Simulation summary

HfTaSe4 (P21/m) by r2SCAN+rVV10 => E_exfol 22.0 meV/Å^2
Li3Mg24Zn8Al3HfO40 (P3) by r²SCAN => magnetic moment per atom 0.0 μB/atom
Ca2AlNbO6(010) surface (P21/c) by r²SCAN => surface energy per unit area 1.4 J/m^2
Rb2Au (P-3m1) by r2SCAN+rVV10 => volume 56 Å^3/atom
Cu4Sc3GaO8 (P63/mmc) by r²SCAN => density 4.96 g/cm³, cohesion energy 5.62 eV/atom
CsB2C4N (Amm2) by r2SCAN+rVV10 => density 3.08 g/cm³, decomposition energy (negative if stable) -7 meV/atom, cohesion energy 6.62 eV/atom
Pb2InTe2Br(041) surface (Cmcm) by r2SCAN+rVV10 => surface energy per unit area 0.3 J/m^2
Ni3InGa2 (P6/mmm) by r²SCAN => density 7.96 g/cm³, decomposition energy (negative if stable) 23 meV/atom, cohesion energy 3.99 eV/atom, density of states at the Fermi level 0.36 per eV per atom
K3TlTiO2F4 (Cm) by G0W0 with spin-orbit coupling => calculated bandgap 4.2 eV
BaSc8SnSb2Te7 (P2/m) by r²SCAN => volume 29 Å^3/atom
LiMg3IrPtGa2 (P3m1) by r2SCAN+rVV10 => volume 17 Å^3/atom
CALYO (I4mm) by HSE => calculated minimum direct energy gap 5.75 eV
PtAg2 (P63/mmc) by r²SCAN => density 13.92 g/cm³, decomposition energy (negative if stable) 6 meV/atom, cohesion energy 3.86 eV/atom, density of states at the Fermi level 0.35 per eV per atom
Na2Sn3ON2 (Cm) by r2SCAN+rVV10 => volume 19 Å^3/atom
Zn2Be3Te5 (Cmc21), (100) surface by r²SCAN => ionization energy 5.6 eV
Mg6PtO8(120) surface (Cmcm) by r²SCAN => surface energy per unit area 1.3 J/m^2
TiGe2O6 (P321) by HSE => formation energy from the elements -2.1 eV/atom
Nd7ThRu8O24 (Pm) by r²SCAN (remark: 4f moments left out; the magnetic order is undecided) => largest local moment 0.57 Bohr magnetons, magnetization 0.00 T, absolute DOS spin polarization at E_F 0.00 %, energy of the lowest non-ferromagnetic order relative to the ferromagnetic state -6 meV per magnetic atom
Mg3SiO (P4/mbm) by HSE => calculated bandgap 0.0 eV
TiMo3C3 (Pmma) by r²SCAN => formation energy from the elements -0.3 eV/atom
NbW8Cd (C2/m) by r²SCAN => magnetic moment per atom 0.0 μB/atom
InAlO3 (P63mc) by r²SCAN => density 5.80 g/cm³, decomposition energy (negative if stable) 39 meV/atom, cohesion energy 5.44 eV/atom
Ba4Hf3O9F2 (P4/nmm) by r2SCAN+rVV10 => electron DOS mass 2.84 m₀, m*_DOS,h 2.19 m₀, minimum energy separation to the next conduction band for states near the CBM 0.02 eV, lightest principal electron mass 1.35 m₀, energy of the lowest opposite-spin conduction state above the conduction band minimum 0.00 eV, splitting between the lowest and next conduction bands at the conduction band minimum 0.12 eV
Ti2MnCo3(11-23) surface (R-3m) by r²SCAN => surface energy per unit area 2.4 J/m^2